Crystal	Space group	Functional	Result
Al₂GeTe	I4̄2d	r2SCAN	energy of the cheapest swap of two unlike atoms 0.75 eV
Pt₅ScSi(112) surface	P4/mmm	r2SCAN	work function 5.1 eV